diamond cubic Si, complex of interstitial Li and a monovacancy (Liᵢ–V_{Si}), charge state +1, S = 1, approximately Cs symmetry | HSE06 | net spin on all the Li atoms 0.32 electrons | net spin on all the Si atoms 1.68 electrons